regular Al–O bond near the Al2O3/GaN(0001) interface, 1.1 Å into the amorphous Al2O3 from interface 2, the N face, (000-1), of GaN against Al2O3, total charge 0, reaction: Al-O + H2 → Al-H + H-O by r2SCAN + harmonic transition-state theory (remark: one path at one site in one model; only H's modes are counted, with one too many at the saddle; no tunnelling; not checked against measurements) → kinetic isotope effect on the forward rate, hydrogen over deuterium (at 125 °C) 0.8, kinetic isotope effect on the forward rate, hydrogen over deuterium (at 400 °C) 1.0, kinetic isotope effect on the reverse rate, hydrogen over deuterium (at 125 °C) 1.2, kinetic isotope effect on the reverse rate, hydrogen over deuterium (at 400 °C) 1.1
gaseous Sn(MeCp)2, name: bis(methylcyclopentadienyl)tin by binary-encounter-Bethe (BEB) theory on G0W0 levels//ωB97X-D3(BJ) (remark: this method missed its lab check) → peak total electron-impact ionization cross section 35.8 Å²
adsorbed SiF4 on a bare monoclinic HfO2 (001) surface, coverage 0.95 per nm², reacted: split into SiF3 (on Hf and O) and F (on Hf), 1 Si-F bond opened by rev-vdW-DF2//r2SCAN+rVV10 (remark: not checked against measurements; the surface is metastable, as it has a lower form; other products may be lower) → reactive adsorption energy from the gas (negative if exothermic) -2.69 eV
bare β-Si3N4(0001), N atom (in C8H21N2Si; bonded to 2 C and Si) of reacted SiH2(NEt2)2 (split into C8H21N2Si (on N and Si) and H (on Si)), coverage 0.67 per nm² by r2SCAN on r2SCAN+rVV10 geometries (remark: the surface is metastable, as it has a lower form; other products may be lower) → Bader charge of N (ground state) -1.57 e, Bader charge of N (with the core hole, counting its charge) -1.35 e, adsorbate's gain of Bader electrons with the core hole (which overstates the charge transfer) 0.21